DFT results

ordered Rb<sub>2</sub>Sn<sub>0.5</sub>Si<sub>0.5</sub>Te<sub>3</sub> [P1] by r2SCAN+rVV10 → tellurium 5s occupation number per atom 1.8, centroid of the occupied Te 5s PDOS (E<sub>VBM</sub> = 0) -10.00 eV, tellurium 5p occupation number per atom 4.7, centroid of the occupied Te 5p PDOS (E<sub>VBM</sub> = 0) -1.29 eV
La<sub>4</sub>Ag<sub>2</sub>Au<sub>5</sub> [P2/m] by r2SCAN → gold 5d occupation number per atom 9.6, mean energy of the filled gold 5d states measured from the Fermi level -4.89 eV
Nb<sub>3</sub>TeI<sub>4</sub>Cl<sub>3</sub> [P3m1] by r2SCAN+rVV10 → niobium 4d occupation number per atom 4.1, centroid of the occupied Nb 4d PDOS (E<sub>VBM</sub> = 0) -2.29 eV, tellurium 5s occupation number per atom 1.8, centroid of the occupied Te 5s PDOS (E<sub>VBM</sub> = 0) -10.68 eV, tellurium 5p occupation number per atom 4.1, centroid of the occupied Te 5p PDOS (E<sub>VBM</sub> = 0) -2.25 eV
C<sub>4</sub>H<sub>8</sub>Cl<sub>4</sub>NOP [P2<sub>1</sub>/c] by r2SCAN+rVV10 → carbon 2p occupation number per atom 2.9, centroid of the occupied C 2p PDOS (E<sub>VBM</sub> = 0) -4.84 eV, hydrogen 1s occupation number per atom 0.7, centroid of the occupied H 1s PDOS (E<sub>VBM</sub> = 0) -4.97 eV, phosphorus 3p occupation number per atom 1.4, centroid of the occupied P 3p PDOS (E<sub>VBM</sub> = 0) -5.54 eV